Computed values

O7 P2 Ru1 in P1̄ by DFT (r2SCAN) → frequency-pressure slope of the highest phonon mode 3.9 cm-1/GPa, Grüneisen parameter of the highest-frequency mode 0.18, bulk modulus B 56 GPa
As1 O5 P1 in P2₁2₁2₁ by DFT (r2SCAN) → a-axis CTE at 300 K 3.8 10⁻⁶/K, axial thermal expansivity (1/b)(db/dT) at 300 K 13.0 10⁻⁶/K, coefficient of thermal expansion (CTE) in the c direction at 300 K -1.0 10⁻⁶/K
B2 Ba1 Mn1 O5 in P2₁/c, T = 600 K by r2SCAN+U → frequency at 50% cumulative lattice thermal conductivity for 100 nm grains 50 cm⁻¹, frequency at 90% cumulative lattice thermal conductivity for 100 nm grains 155 cm⁻¹
Ca1 F7 P1 in P1̄ by DFT (r2SCAN) → average volume per atom 11.8 Å³ per atom
CeH₂CP₂O₆ in C2/m, T = 300 K by r2SCAN+U → lattice contribution to the thermal conductivity along a within one grain of size 100 nm 2.6 W/m-K, intragranular κ_lat along the b axis (grain size 100 nm) 2.9 W/m-K, phonon thermal conductivity in the c direction inside one 100 nm grain 3.2 W/m-K
Cu1 Rb2 S4 V1 in Fddd, n-type conduction by r2SCAN + spin-orbit coupling (remark: The undoped crystal's own electrons and holes change the coefficient by 10 μV/K or more up to 10¹⁸ per cm³ at 900 K, and the second set's often at heavier doping and lower temperature too. Those values hang on the gap, and on giving electrons and holes the same relaxation time. r2SCAN usually makes a gap too narrow. HSE06 gives these bands a gap of 2.32 eV) → absolute Seebeck coefficient S(T = 300 K) at doping level N = 1e+18 cm⁻³ -687 uV/K, absolute Seebeck coefficient S(T = 300 K) at doping level N = 1e+19 cm⁻³ -489 uV/K, absolute Seebeck coefficient S(T = 300 K) at doping level N = 1e+20 cm⁻³ -292 uV/K, absolute Seebeck coefficient S(T = 300 K) at doping level N = 1e+21 cm⁻³ -106 uV/K
F4 K2 O1 Te1 in Cmcm by hybrid DFT (HSE06) → ε∞ 2.25, refractive index (RI) 1.50, birefringence 0.039, below-gap reflectance 0.040, αel 9.85 Å³ per formula unit
thiospinel CuIr₂S₄ in Fd3̄m by DFT (r2SCAN) → F_vib(50 K) 43 meV/atom, F_vib(100 K) 40 meV/atom, F_vib(200 K) 26 meV/atom, F_vib(298 K) 2 meV/atom, F_vib(600 K) -111 meV/atom, F_vib(1000 K) -320 meV/atom
In1 Rh2 Zr1 in I4/mmm by DFT (r2SCAN) → Tc assuming an effective Coulomb repulsion μ* of 0.10 0.00 K, Tc assuming an effective Coulomb repulsion μ* of 0.16 0.00 K
beta-NaGaO₂ by DFT (r2SCAN) → highest longitudinal piezoelectric constant e 1.03 C/m2, maximum d33 over all directions 16.4 pC/N, maximum shear piezoelectric charge constant 24.7 pC/N, magnitude of the hydrostatic piezoelectric coefficient dh 4.7 pC/N, highest longitudinal piezoelectric coefficient g 195 mV m/N, maximum k_t² 13.0 %
As1 Bi1 S3 in Pnma, hole-type charge carriers by r2SCAN + spin-orbit coupling (remark: The undoped crystal's own electrons and holes change the coefficient by 10 μV/K or more up to 10¹⁹ per cm³ at 900 K, and the second set's often at heavier doping and lower temperature too. Those values hang on the gap, and on giving electrons and holes the same relaxation time. r2SCAN usually makes a gap too narrow. HSE06 gives these bands a gap of 1.29 eV) → (PF/τ)_max (300 K) 16 ×10¹⁰ W/(m K² s), (PF/τ)_max (600 K) 28 ×10¹⁰ W/(m K² s), (PF/τ)_max (900 K) 35 ×10¹⁰ W/(m K² s)
TiCoP in Pnma, electrons by r2SCAN + spin-orbit coupling (remark: The undoped crystal's own electrons and holes change the coefficient by 10 μV/K or more up to 10²⁰ per cm³ at 300 K, up to 10²¹ at 600 K and up to 10²¹ at 900 K, and the second set's often at heavier doping and lower temperature too. Those values, of which some even have their sign reversed, hang on the overlap, and on giving electrons and holes the same relaxation time. r2SCAN can close a real gap. HSE06 gives these bands no gap) → (PF/τ)_max (300 K) 4.3 ×10¹⁰ W/(m K² s), (PF/τ)_max (600 K) 6.4 ×10¹⁰ W/(m K² s), (PF/τ)_max (900 K) 4.7 ×10¹⁰ W/(m K² s)
Hf3 O8 Zr1 in P1̄ by DFT (r2SCAN) → E_coh with spin-orbit coupling 7.65 eV atom⁻¹
eulytine (Bi₄Si₃O₁₂) by hybrid DFT (HSE06) → ε∞ 3.76, refractive index (RI) 1.94, birefringence 0.000, below-gap reflectance 0.102, αel 31.4 Å³ per formula unit; vs observed: refractive index 2.05 (eulytine, at 589 nm)
Ba6 S4 Te1 in Cmcm by r2SCAN+rVV10 → 1D u_rms(Ba) at 0 K 0.041 angstrom, 1D u_rms(Te) at 0 K 0.046 angstrom, 1D u_rms(S) at 0 K 0.057 angstrom
F6 Fe1 Ga1 in R3̄ by r2SCAN+U and HSE06 → ε∞ 2.35, lattice contribution to the static dielectric constant 4.83, refractive index (RI) 1.53, birefringence 0.015, below-gap reflectance 0.044, αel 7.14 Å³ per formula unit
BaFe2(P2O7)2 in C2/c by r2SCAN+U and HSE06 → low-frequency dielectric constant 11.1
Sr₂Si₂O₅(OH)₂·H₂O in Fdd2, T = 300 K by DFT (r2SCAN) → lattice contribution to the thermal conductivity along a within one grain of size 100 nm 1.7 W/m-K, intragranular κ_lat along the b axis (grain size 100 nm) 1.2 W/m-K, phonon thermal conductivity in the c direction inside one 100 nm grain 1.6 W/m-K
Ba3 Ho4 O9 in R32 by DFT (r2SCAN) (remark: signs depend on the cell's orientation) → e11 component of the piezoelectric stress tensor -0.05 C/m2, e14 component of the piezoelectric stress tensor 0.18 C/m2
Al1 S6 Sc2 Y1 in R3 by DFT (r2SCAN) → F_vib(50 K) 41 meV/atom, F_vib(100 K) 39 meV/atom, F_vib(200 K) 25 meV/atom, F_vib(298 K) 2 meV/atom, F_vib(600 K) -111 meV/atom, F_vib(1000 K) -320 meV/atom
zinc-blende CdSe in F4̄3m by DFT (r2SCAN) → 300 K energy gap at the r²SCAN+rVV10 level 0.88 eV; vs observed: band gap 1.7 eV (zincblende, 300 K)
Cu3NbTe2Se2 in Cmm2 by r2SCAN+rVV10 → average Cu vibrational frequency ωav 138 cm⁻¹, average Nb vibrational frequency ωav 221 cm⁻¹, average Te vibrational frequency ωav 122 cm⁻¹, average Se vibrational frequency ωav 161 cm⁻¹
Ba1 Eu2 O5 Pt1 in P4̄b2, T = 300 K by DFT (r2SCAN) → ω at 50% κph accumulation 58 cm⁻¹, ω at 90% κph accumulation 255 cm⁻¹
Ge1 O4 Sr2 in P2₁/c by DFT (r2SCAN) → rms vibrational amplitude of O in the a direction at 298 K 0.104 angstrom, RMS atomic displacement (O, b axis, 298 K) 0.099 angstrom, √⟨u_c²⟩ of O at 298 K 0.108 angstrom